Computed values

r²SCAN+rVV10 run on zinc blende ZnS in F-43m, No. 216 finished: density = 4.18 g/cm³, energy above competing phases = -571 meV/atom, cohesive energy = 3.34 eV/atom; vs measured: density = 4.1 g/cm³ (sphalerite), cohesive energy = 609 kJ/mol (zinc blende)